First-principles data

Calculations on titanium-doped HfO₂, antipolar orthorhombic phase (Pbca), dopant concentration 12.5% of cation sites (+2% biaxial strain relative to the polar phase's (001) plane, lowest-energy orientation for this phase, one Hf₂₈Ti₄O₆₄ SQS cell) with GGA-PBEsol (remark: not checked against measurements) yield a short lattice constant of the pseudocubic cell of 4.878 Å, a middle pseudocubic lattice parameter of 5.077 Å and a longest pseudocubic axis of 5.312 Å.